Simulation summary

Within hybrid DFT (HSE06), hole transport in dysprosium oxysulfate (C2/c, #15) is found to have a thermoelectric power at 300 K and a carrier density of 1e+18 cm⁻³ of 774 μV/K, a thermoelectric power at 300 K and a carrier density of 1e+19 cm⁻³ of 576 μV/K, a thermoelectric power at 300 K and a carrier density of 1e+20 cm⁻³ of 377 μV/K and a thermoelectric power at 300 K and a carrier density of 1e+21 cm⁻³ of 182 μV/K.
AgPdF$_3$ (P2$_1$/m, #11) (temperature: 300 K) was studied in DFT (r2SCAN), where its median v$_g$ of heat-carrying phonons along the direction of lowest κ equals 1.0 km/s and its median lifetime of heat-carrying phonons along the direction of lowest thermal conductivity equals 3.3 ps.
Within DFT (r2SCAN), KNaSnF6 (Pna21) (remark: signs depend on the cell's orientation) is found to have a frequency-doubling coefficient d$_{31}$ of 0.03 pm/V, a frequency-doubling coefficient d$_{33}$ of 0.02 pm/V and a frequency-doubling coefficient d$_{32}$ of -0.01 pm/V.
Within DFT (r2SCAN), neodymium metaphosphate (C222$_1$, #20) is found to have a static k value of 6.8.
Ba$_3$ScIrO$_6$ (R$\bar{3}$c, #167) was studied in DFT (r2SCAN), where its mean phonon frequency ⟨ω⟩ for Ba atoms equals 111 1/cm, its mean phonon frequency ⟨ω⟩ for Sc atoms equals 290 1/cm, its mean phonon frequency ⟨ω⟩ for Ir atoms equals 176 1/cm and its mean phonon frequency ⟨ω⟩ for O atoms equals 385 1/cm.
Within HSE06+SOC, electrons in Ca4Mg4Fe3H22 (P-43m) is found to have a thermoelectric power at 600 K and a carrier density of 1e+18 cm⁻³ of -679 μV/K, a thermoelectric power at 600 K and a carrier density of 1e+19 cm⁻³ of -482 μV/K, a thermoelectric power at 600 K and a carrier density of 1e+20 cm⁻³ of -292 μV/K and a thermoelectric power at 600 K and a carrier density of 1e+21 cm⁻³ of -130 μV/K.
Within DFT (r2SCAN), Ca$_2$NbO$_3$N (Cmc2$_1$, #36) is found to have a static k value of 14.6.
Within r²SCAN+SOC, ScAuSi (P$\bar{6}$m2, #187) (remark: The undoped crystal's own electrons and holes change the coefficient by 10 μV/K or more up to 10²⁰ per cm³ at 300 K, up to 10²⁰ at 600 K and up to 10²⁰ at 900 K, and the second set's often at heavier doping and lower temperature too. Those values, of which some even have their sign reversed, hang on the overlap, and on giving electrons and holes the same relaxation time. r2SCAN can close a real gap. HSE06 gives these bands no gap) is found to have an undoped conductivity σ divided by scattering time τ at 300 K of 42 ×10¹⁸ per Ω m s, an undoped conductivity σ divided by scattering time τ at 600 K of 45 ×10¹⁸ per Ω m s and an undoped conductivity σ divided by scattering time τ at 900 K of 51 ×10¹⁸ per Ω m s.
Within r²SCAN+SOC, germanium (remark: The undoped crystal's own electrons and holes change the coefficient by 10 μV/K or more up to 10¹⁹ per cm³ at 600 K and up to 10¹⁹ at 900 K, and the second set's often at heavier doping and lower temperature too. Those values, of which some even have their sign reversed, hang on the gap, and on giving electrons and holes the same relaxation time. r2SCAN usually makes a gap too narrow. HSE06 gives these bands a gap of 0.69 eV) is found to have a n$_i$ at 300 K of 1.1e+16 cm^-3, a n$_i$ at 600 K of 9e+17 cm^-3 and a n$_i$ at 900 K of 5.5e+18 cm^-3.
Nb5S4 (I4/m) was studied in DFT (r2SCAN), where its maximum phonon energy equals 45 meV.
TlZn(SO$_4$)Cl (P2$_1$/c, #14) was studied in DFT (r2SCAN), where its formation energy equals -1.49 eV per atom.
CoInTeO$_6$ (P312, #149) was studied in r²SCAN+U (remark: signs depend on the cell's orientation), where its piezoelectric tensor component e$_{14}$ equals -0.22 C/m² and its piezoelectric tensor component e$_{22}$ equals 0.17 C/m².
CaNiAl$_9$ (P6$_3$/mmc, #194) was studied in DFT (r2SCAN), where its maximum phonon energy equals 45 meV.
alpha-zirconium molybdate was studied in r²SCAN and r²SCAN+rVV10 (remark: has imaginary modes), where its high-frequency dielectric constant ε$_∞$ equals 3.91, its ionic part of the relative permittivity equals 8.63, its index of refraction equals 1.98, its linear birefringence equals 0.139, its normal-incidence reflectance below the band gap equals 0.108 and its electronic contribution to the polarizability equals 19.8 Å³ per formula unit.
Rb$_2$NaMoF$_6$ (Fm$\bar{3}$m, #225) was studied in r²SCAN+U, where its shortest Mo–F bond length equals 2.06 angstrom, its shortest Na–F bond length equals 2.25 angstrom and its shortest Rb–F bond length equals 3.05 angstrom.
CaBi$_2$O$_5$ (Cmcm, #63) was studied in r²SCAN+SOC (remark: The undoped crystal's own electrons and holes change the coefficient by 10 μV/K or more up to 10²¹ per cm³ at 300 K, up to 10²¹ at 600 K and up to 10²¹ at 900 K, and the second set's often at heavier doping and lower temperature too. Those values, of which some even have their sign reversed, hang on the overlap, and on giving electrons and holes the same relaxation time. r2SCAN can close a real gap. HSE06 gives these bands no gap), where its undoped conductivity σ divided by scattering time τ at 300 K equals 180 ×10¹⁸ per Ω m s, its undoped conductivity σ divided by scattering time τ at 600 K equals 170 ×10¹⁸ per Ω m s and its undoped conductivity σ divided by scattering time τ at 900 K equals 170 ×10¹⁸ per Ω m s.